Computed values

Compound, Symmetry, Case, Functional, Result
Ti3CN2, P-3m1, -, DFT-LDA, lowest optical phonon frequency at Γ (imaginary shown as negative) 192.6 cm^-1
PbCoAsO5, C2/m, -, PBE+U, E_form -1.44 eV/atom
PbSi2N4, Cc, -, DFT (PBE), lowest optical phonon frequency at Γ (imaginary shown as negative) 74.64 cm^-1
ordered SnS0.5Se0.5, -, two-dimensional crystal, rev-vdW-DF2, valence band maximum below the vacuum level 4.56 eV